Calculated properties

CaHAsO4·H2O in Pbcn by HSE06 => calculated electronic band gap of a single layer 6.58 eV
double perovskite Cs₂NaErCl₆, native Cl interstitial (Clᵢ) by r²SCAN+rVV10 with HSE06 band edges => no-phonon line energy for electron trapping by the defect in charge state 0 4.65 eV, Franck–Condon relaxation energy on electron trapping by the 0 charge state 1.13 eV, mean phonon energy ħω for electron capture at q = 0 27 meV, lower bound on the electron–phonon coupling strength (Huang–Rhys S) for electron capture at defect charge 0 42.0, classical electron capture barrier ΔE_b (initial charge 0) 2.74 eV, peak photon energy emitted if electron capture by the 0 charge state is radiative 3.52 eV
zincblende GeSi, Au on the Si site (AuSi) by r²SCAN with HSE06 band edges (remark: further charges may be stable) => zero-phonon line for hole capture in charge state -1 0.62 eV, reorganisation energy λ for hole capture by a centre of charge -1 0.15 eV, mean phonon energy of the q → q + 1 hole-capture transition with q = -1 29 meV, lower limit on the Huang–Rhys factor for hole capture by a center of charge -1 5.3, classical hole capture barrier from the configuration coordinate diagram (initial charge -1) 0.35 eV, luminescence peak if a centre of charge -1 captures a hole radiatively 0.46 eV
CuGePS in R3m, V on Cu's site, in the growth that favours it most by r²SCAN with HSE06 band edges (remark: further charges may be stable) => defect formation enthalpy with the Fermi energy at midgap 1.69 eV